1. bare Rh(111), Ti atom (bonded to 4 Cl, and to Rh of the surface) of intact adsorbed TiCl4, coverage 1.01 per nm²: PBEsol ΔSCF on r²SCAN+rVV10 geometries (remark: not checked against measurements; less sure for a transition metal in a compound) core-level Ti 2p3/2 binding-energy shift (relative to Ti bonded to 4 Cl in gaseous TiCl4, after adding the adsorbate-free surface's work function) -4.47 eV